Computed values

compound; space group; method; remark; result
C16H19ClO2S; P-1; r2SCAN+rVV10; -; electron band mass 2.60 m_e
L12 LuPd3; -; r2SCAN meta-GGA; -; "Lu 5d electron count per atom (filled states) 2.0; occupied Lu 5d band center relative to the Fermi level -2.78 eV; Lu 4f electron count per atom (filled states) 14; occupied Lu 4f band center relative to the Fermi level -4.20 eV; Pd 4d electron count per atom (filled states) 9.3; occupied Pd 4d band center relative to the Fermi level -2.54 eV"
monopotassium phosphoramidate; P2_1/c, no. 14; r2SCAN meta-GGA; -; "principal component of the electric field gradient at the potassium site -0.83 ×10²¹ V/m²; K-site field-gradient asymmetry parameter 1; abs(C_Q) for K 1.21 MHz; highest K NQR frequency 0.700 MHz; principal component of the electric field gradient at the phosphorus site 7.49 ×10²¹ V/m²; P-site field-gradient asymmetry parameter 0.02"
Tl2CuZnF6; I4/mmm; r2SCAN+U; -; formation energy -2.1 eV per atom
Sr2IrPt3Si4; P-4m2, no. 115; r2SCAN meta-GGA; -; "Ir 5d electron count per atom (filled states) 8.2; occupied Ir 5d band center relative to the Fermi level -3.46 eV; Pt 5d electron count per atom (filled states) 9.0; occupied Pt 5d band center relative to the Fermi level -4.40 eV; Si 3p electron count per atom (filled states) 3.0; occupied Si 3p band center relative to the Fermi level -3.96 eV"
Ac6UO12; R-3, no. 148; r2SCAN with spin–orbit coupling; -; "spin splitting of the valence band 0.00 meV; linear spin-splitting coefficient for holes 0.00 eV Å; spin-orbit-induced spin splitting in the conduction band 0.00 meV; conduction-band spin-splitting coefficient α 0.00 eV Å"
EuAgBi; P63/mmc; r2SCAN+rVV10; metallic, and in good metals electrons carry most of the heat; "ratio of bulk to shear moduli (K/G) 1.69; longitudinal sound velocity 2.96 km/s; transverse speed of sound 1.70 km/s; average elastic wave velocity v_m 1.89 km/s; Debye temperature T_D 186 K; minimum lattice contribution to the thermal conductivity 0.39 W/m-K"
Ag6MgS4; P4_2/nmc, no. 137; r2SCAN meta-GGA; -; formation energy -0.4 eV per atom
CoNi2Ir8; C2/m; r2SCAN meta-GGA; -; "average Bader charge of Co 0.58 e; average Bader charge of Ni 0.31 e; average Bader charge of Ir -0.15 e"
C16H26B2N2O8; P1, no. 1; r2SCAN+rVV10 shifted to the HSE06 gap; -; "n_∞ 1.65; ε_∞ 2.74; index of refraction at 589 nm 1.68; birefringence in the long-wavelength limit 0.174; birefringence Δn at 589 nm 0.195; constringence 36"
NiPtSb4; P2/m, no. 10; r2SCAN meta-GGA; -; "unscreened intraband plasma energy 3.92 eV; lowest unscreened intraband plasma energy over electric-field directions 3.36 eV; lowest plasmon excitation energy 17.02 eV; α_s (opaque sample) 43 %; light transmittance τ_v of a 10 nm layer 13 %; width of the photon-energy range with hyperbolic dispersion 0.00 eV"
NaSr3Cl7; Cmcm; r2SCAN+rVV10; -; "energy above the convex hull 63 meV per atom; E_coh per atom 4.19 eV per atom; theoretical density 2.80 g/cm3"